At the PET-OMAD-S (machine-learned potential) level, boron at the carbon position (B_C) in rhombohedral Si3C [R-3m] (1 of 8 replaced) shows a ΔE_sub of -0.58 eV.
According to MACE-MPA-0 (machine-learned potential), Sn4Ge9Si3 [P3m1] has a formation energy of 0.07 eV per atom.
At the GGA-PBEsol level, PdNiZn2 [Pmmm] shows a density of states within about 0.4 eV of the Fermi energy of 0.326 states/eV per atom.
At the GGA-PBE level, iron at the copper position (Fe_Cu) (site 4 of 5) in hexagonal Cu4Zn [P-6m2] (4.17% Fe substitution) (remark: doubtful) shows a density of states within about 0.4 eV of the Fermi energy of 0.451 states/eV per atom.